clean (111) facet of bixbyite-structured Y₂O₃, surface Y atom (bonded to 5 O, and to O of the adsorbate; 0.8 Å below the adsorbate-free surface's top heavy atom) beside reacted acetylacetone (enol) (split into C5H7O2 (on Y) and H (on O)), coverage 0.52 per nm² by HSE06 ΔSCF on r2SCAN+rVV10 geometries (remark: its lab check passed, but had no case like this; its calibration, in a metal, may not carry over; other products may be lower; less sure for a transition metal in a compound) → core-level Y 3d5/2 binding energy (from the vacuum level of the adsorbate-free surface, calibrated to one measured line) 161.24 eV